DFT results

## NaLiSc2Se4 in I-4
r²SCAN results
minimum optical phonon frequency ω_min at the Γ point (imaginary modes negative): 63.14 cm-1
orientationally averaged electronic relative permittivity εr,∞: 4.438
orientationally averaged refractive index in the long-wavelength limit: 2.107
birefringence Δn (ne − no): 0.049

## Mn2CoGa in F-43m, No. 216, +2.4% biaxial (111) strain at constant perpendicular cell length
GGA-PBEsol results
remark: doubtful
minimum optical phonon frequency ω_min at the Γ point (imaginary modes negative): 199.5 cm-1

## MgHgTe2 in P3m1, No. 156
r²SCAN results
minimum optical phonon frequency ω_min at the Γ point (imaginary modes negative): 18.21 cm-1

## Ir3In2Al in P4/mmm, No. 123, (001) in-plane biaxial strain of +1.2%
PET-OMat-S (machine-learned potential) results
minimum optical phonon frequency ω_min at the Γ point (imaginary modes negative): 55.15 cm-1

## W2Nb in Cmmm
HSE results
minimum optical phonon frequency ω_min at the Γ point (imaginary modes negative): 122.7 cm-1

## wurtzite InSb, under uniaxial strain of -0.75% in the [0001] direction
LDA results
minimum optical phonon frequency ω_min at the Γ point (imaginary modes negative): 28.65 cm-1

## Nb3Rh in Fm-3m, No. 225
r²SCAN results
minimum optical phonon frequency ω_min at the Γ point (imaginary modes negative): 168.7 cm-1
λep: 0.379
electronic mean free path at room temperature: 7.529 nm

## delafossite AgInO2 in R-3m, No. 166, under uniaxial strain of +2% in the [11-20] direction
r²SCAN results
minimum optical phonon frequency ω_min at the Γ point (imaginary modes negative): 82.10 cm-1

## SnAs3 in Pmm2
LDA results
minimum optical phonon frequency ω_min at the Γ point (imaginary modes negative): -115.0 cm-1

## YPt in Cmcm, No. 63
r²SCAN results
minimum optical phonon frequency ω_min at the Γ point (imaginary modes negative): 75.98 cm-1
λep: 0.335
electronic mean free path at room temperature: 7.929 nm

## TiO2 in Pna21, No. 33, under uniaxial strain of +2% in the [010] direction
GGA-PBEsol results
minimum optical phonon frequency ω_min at the Γ point (imaginary modes negative): 31.78 cm-1
orientationally averaged electronic relative permittivity εr,∞: 3.211
orientationally averaged refractive index in the long-wavelength limit: 1.792
lab value: unstrained TiO2 (phase not stated): refractive index = 2.58; unstrained TiO2 (rutile, P42/mnm): electronic permittivity = 7.37 (weighted mean over directions)

## ZnNi2Ga in P4/mmm, No. 123
GGA-PBEsol results
minimum optical phonon frequency ω_min at the Γ point (imaginary modes negative): 165.9 cm-1

## KCoO2 in P4/nmm, No. 129, +2% biaxial (001) strain at constant perpendicular cell length
HSE results
remark: not the ground state
minimum optical phonon frequency ω_min at the Γ point (imaginary modes negative): 101.7 cm-1

## ZnCrF6 in R-3, No. 148, under uniaxial strain of -1.2% in the [0001] direction
r²SCAN results
minimum optical phonon frequency ω_min at the Γ point (imaginary modes negative): 125.1 cm-1

## Lu3TeS2 in P-3m1
PET-OMat-S (machine-learned potential) results
minimum optical phonon frequency ω_min at the Γ point (imaginary modes negative): 74.45 cm-1

## iridarsenite (IrAs2)
GGA-PBEsol results
minimum optical phonon frequency ω_min at the Γ point (imaginary modes negative): 101.4 cm-1
lattice thermal conductivity at room temperature, averaged over x, y and z: 30.67 W/(m·K)
average lattice thermal conductivity of the isotopically pure crystal at room temperature: 30.80 W/(m·K)